First-principles data

- amorphous SiO2 with 4.1 OH per nm², reaction O-H* + HfCl4 → O-HfCl3* + HCl at a full inhibitor layer of 1,3-diisopropylimidazol-2-ylidene (bound by IiPr + H* → C9H17N2*; 0.7 per nm²), 1.45 nm² cell: r2SCAN+rVV10 (remark: one patch of a glass that a learned potential made; the slab has a lower form) Bader charge on the reacting O atom in the transition state -1.50 e, Bader charge on the reacting H atom in the transition state 0.44 e, Bader charge on the reacting Hf atom in the transition state 2.59 e, Bader charge on the reacting Cl atom in the transition state -0.48 e
- amorphous MoO$_{3}$ slab with a surface OH density of 4.1 per nm², modeling the native oxide on molybdenum, reaction O-[C3H9Si]* + HfCl4 → O-HfCl3* + [C3H9Si]Cl at a full inhibitor layer of (dimethylamino)trimethylsilane (bound by SiMe3(NMe2) + H* → SiC3H9* + C2H7N; 2.7 per nm²), 1.46 nm² of surface per supercell: r2SCAN+rVV10 (remark: an unconfirmed saddle; one patch of a glass that a learned potential made) Bader charge on the reacting O atom in the transition state -1.02 e, Bader charge on the reacting Si atom in the transition state 2.92 e, Bader charge on the reacting Hf atom in the transition state 2.50 e, Bader charge on the reacting Cl atom in the transition state -0.66 e